DFT results

MS1 predicts that TeAsI (space group Cm) (Pm order with 50% unlike pairs) (remark: doubtful: it includes the strain energy of another functional's geometry) has an energy relative to the P21/m order of 10.02 meV/atom.